r2SCAN gives an O vacancy with added N near the interface of amorphous HfO2 on amorphous SiO2 (2.0 Å into the amorphous HfO2 from interface 1) (remark: one site in one model; the defect moves or rebonds away from this site; a lower structure may be missing; the passivant doesn't stay bonded at the defect; an unsure charge correction; not checked against measurements) an energy required to remove the N atom to a free atom, with the Fermi level at the VBM of amorphous HfO2 of 2.84 eV.
r2SCAN predicts that an O vacancy with added N near the interface of amorphous Al2O3 on amorphous InGaZnO4 (0.6 Å into the amorphous Al2O3 from interface 1) (remark: one site in one model; a lower structure may be missing; the passivant doesn't stay bonded at the defect; includes a wider rearrangement of the stack; an unsure charge correction; its depth differs with its charge; not checked against measurements) has an energy required to remove the N atom to a free atom, with the Fermi level at the VBM of amorphous InGaZnO4 of 4.61 eV and a detachment energy of nitrogen as a free atom when the Fermi level lies at midgap of amorphous InGaZnO4 of 2.34 eV.